crystal; space group; case; functional; conduction band minimum below the vacuum level [eV]
SnF2; P41212; (001) surface, 10.6 Å film; LDA; 2.99